[r2SCAN meta-GGA] BaCu3P3 in No. 223: Re(ε) at 633 nm = -12, ε″(633 nm) = 9.0
[r2SCAN meta-GGA] Sc2CoPd in No. 123: Re(ε) at 633 nm = -0.09, ε″(633 nm) = 11